Computed values

* Cu2 Ni1 O2 (C2/c), AFM ↑↓↑↓: HSE06 hybrid DFT (remark: doubtful) calculated band gap 1.82 eV
* YZr2Au4Zn (R-3m): DFT (PBEsol) formation energy per atom -0.54 eV/atom
* Zr6RuS (P-1): r2SCAN meta-GGA formation energy per atom -0.53 eV/atom
* ordered Ge$_{0.5}$Sn$_{0.5}$S$_{0.5}$Se$_{0.5}$ (Pmm2): DFT-LDA (remark: doubtful: it includes the strain energy of another functional's geometry) formation energy per atom -0.34 eV/atom
* Al1 As4 B3 (R3m), uniaxial strain ∥ [1$\bar{1}$00]: +2%: MACE-MPA-0 (machine-learned potential) volume per atom 16.0 A^3/atom
* ordered Hf$_{0.5}$Ti$_{0.5}$PdGe$_2$ (P4mm): r2SCAN meta-GGA elastic stiffness coefficient c$_{33}$ 195.4 GPa, elastic stiffness coefficient c$_{44}$ 74.40 GPa, ν$_{VRH}$ 0.278, v$_L$ (polycrystal) 4.872 km/s, S-wave velocity of the polycrystalline material 2.700 km/s, Debye temperature (elastic) 352.5 K
* Ca2 Cu1 Ni3 Si1 Sn1 (P3m1): r2SCAN meta-GGA elastic stiffness coefficient c$_{33}$ 98.43 GPa, elastic stiffness coefficient c$_{44}$ 19.19 GPa, ν$_{VRH}$ 0.283, v$_L$ (polycrystal) 4.833 km/s, S-wave velocity of the polycrystalline material 2.659 km/s, Debye temperature (elastic) 333.2 K
* Al5 Pt2 Ti3 (P4/mmm): MACE-MPA-0 (machine-learned potential) G$_{Hill}$ 65.92 GPa, modulus of elasticity (Hill average) 172.3 GPa, elastic stiffness coefficient c$_{11}$ 236.2 GPa, elastic stiffness coefficient c$_{12}$ 80.08 GPa, elastic stiffness coefficient c$_{13}$ 127.4 GPa, elastic stiffness coefficient c$_{33}$ 196.3 GPa
* Ta2Rh2In (I4/mmm): DFT-LDA density of states within about 0.2 eV of the Fermi energy 0.826 states/eV per atom
* Ge-III, +0.5% equibiaxial strain in (001): Tersoff (force field) strain energy per atom 0.364 meV per atom, half-trace of the in-plane stress tensor (compression negative) 0.532 GPa
* SnNi2SeS2 (C2/m): r2SCAN meta-GGA formation energy per atom -0.38 eV/atom
* F6 Ni1 Ru1 (P312), uniaxial strain ∥ [1$\bar{1}$00]: -1%: r2SCAN meta-GGA total magnetic moment per atom 0.50 μB/atom
* Bi2 In1 S4 (Pbam): HSE06 hybrid DFT (remark: doubtful: it includes the strain energy of another functional's geometry) formation energy per atom -0.29 eV/atom
* Ag7Co3 (C2/m): PET-OMat-S (machine-learned potential) volume per atom 15.8 A^3/atom
* Gd2 Ni1 Zn3 (Pmm2), uniaxial [010] strain of +1.5%, laterally clamped: DFT (PBEsol) density of states within about 0.2 eV of the Fermi energy 0.797 states/eV per atom, spin polarization near E$_F$ 0.47 %, maximum site-projected spin moment 6.839 μ_B, strain energy per atom 1.609 meV per atom, uniaxial normal stress (compression negative) 2.020 GPa
* Co4 Ni3 Ru1 (Pmm2): DFT (PBEsol) lattice parameter along the a axis 2.490 Å, unit-cell parameter b 3.494 Å, cell length c 9.886 Å, ρ 9.903 g/cm3, ⟨d$_{NN}$⟩ 2.435 Å